Simulation summary

[vdW-DF2] BaCu₂P₂ (100) (space group I4/mmm), 7.9 Å film: E_vac − EF = 3.96 eV
[DFT (r2SCAN)] Ta₂Se, neutral tantalum vacancy (V_Ta) (13-fold site) in a sheet, 54-atom cell (remark: doubtful): E_vac − EF = 3.90 eV
[hybrid DFT (HSE06)] Ta2Ti3C5 (space group Immm), (010) surface, 6.5 Å film: E_vac − EF = 3.71 eV
[DFT-LDA] Ca₂BiS (11-20) (space group R-3m), 4.0 Å film: E_vac − EF = 3.26 eV